DFT results

Task: estimate the HSE06 result for pyrochlore Er2O7V2.
Answer: cell volume per atom 11 Å³/atom

Task: estimate the r2SCAN result for Li28N32Zr17 (space group Cm).
Answer: cell volume per atom 11 Å³/atom

Task: estimate the r2SCAN+rVV10 result for Mo2NbO8 (space group P21/m).
Answer: cell volume per atom 13 Å³/atom

Task: estimate the r2SCAN result for CoBe4Si (space group P-6m2).
Answer: cell volume per atom 9 Å³/atom

Task: estimate the r2SCANh result for Mg2P2Sr (space group P-3m1).
Answer: cell volume per atom 23 Å³/atom

Task: estimate the r2SCAN+rVV10 result for ordered CdSnSb1.5P0.5 (space group C2).
Answer: cell volume per atom 32 Å³/atom

Task: estimate the r2SCAN result for InLaO6SiSr (space group R3).
Answer: cell volume per atom 12 Å³/atom

Q: What does r2SCAN give for Li3BiSn2O8 (space group P43212)?
A: The cell volume per atom is 12 Å³/atom.

Q: What does r2SCAN+rVV10 give for CsH2RbSSe (space group P21/m)?
A: The cell volume per atom is 29 Å³/atom.

Task: estimate the r2SCAN result for AlCsO8W2 (space group P-3m1).
Answer: cell volume per atom 18 Å³/atom

Task: estimate the r2SCAN+rVV10 result for zinc-blende BeSe (space group F-43m).
Answer: cell volume per atom 17 Å³/atom

Task: estimate the r2SCAN result for Bi2Na3O6 (space group P2/c).
Answer: cell volume per atom 15 Å³/atom

Q: What does r2SCAN give for FeInNi (space group F-43m)?
A: The cell volume per atom is 16 Å³/atom.

Task: estimate the r2SCAN+rVV10 result for Na2S12Zn11 (space group P-4m2).
Answer: cell volume per atom 19 Å³/atom

Task: estimate the r2SCAN result for CuHf4S8 (space group P3m1).
Answer: cell volume per atom 21 Å³/atom

Task: estimate the r2SCAN+rVV10 result for CuIn10LiRh8 (space group P4/m).
Answer: cell volume per atom 16 Å³/atom

Task: estimate the r2SCAN result for hexagonal YGaO3 (space group P63cm).
Answer: cell volume per atom 12 Å³/atom

Q: What does r2SCAN+rVV10 give for In2MgSb4Sn (space group I-42m)?
A: The cell volume per atom is 35 Å³/atom.

Q: What does r2SCAN give for Ba5Mo4O15 (space group P-3m1)?
A: The cell volume per atom is 14 Å³/atom.

Q: What does r2SCAN give for OSc2Sn (space group P3121)?
A: The cell volume per atom is 21 Å³/atom.

Task: estimate the HSE06 result for Cu6Mg3As4S12 (space group R3).
Answer: cell volume per atom 20 Å³/atom

Task: estimate the HSE06 result for Ba4O12Sr3 (space group I4/mmm).
Answer: cell volume per atom 16 Å³/atom

Task: estimate the r2SCAN result for Hf3Si4AsTe (space group Cmcm).
Answer: cell volume per atom 18 Å³/atom

Task: estimate the HSEsol result for BaBeS2 (space group I-42d).
Answer: cell volume per atom 21 Å³/atom

Q: What does r2SCAN give for Ni2GaSi3 (space group P-4m2)?
A: The cell volume per atom is 13 Å³/atom.

Q: What does r2SCAN give for AlO6Ti2V (space group R3)?
A: The cell volume per atom is 10 Å³/atom.

Q: What does r2SCAN+rVV10 give for CuKRh2Se4 (space group Cmcm)?
A: The cell volume per atom is 20 Å³/atom.

Q: What does rev-vdW-DF2 give for Sb3AsI12Br8Cl24 (space group P1)?
A: The cell volume per atom is 33 Å³/atom.

Task: estimate the r2SCAN result for O4TaTl (space group P2/c).
Answer: cell volume per atom 13 Å³/atom

Task: estimate the r2SCAN result for Hf5Hg4N4 (space group P-3m1).
Answer: cell volume per atom 16 Å³/atom

Q: What does r2SCAN give for Ni5Te2Zn (space group I4/mmm)?
A: The cell volume per atom is 17 Å³/atom.

Task: estimate the r2SCAN result for Ga2Hf2N5Na (space group P63mc).
Answer: cell volume per atom 12 Å³/atom